DFT results

Calculations on As on O's site in cubic SrTiO3 in Pm-3m with HSE06 yield a minimum As–Ti interatomic distance in charge state -1 of 2.25 Å and an As displacement from the ideal lattice site, charge state -1 of 0.19 Å.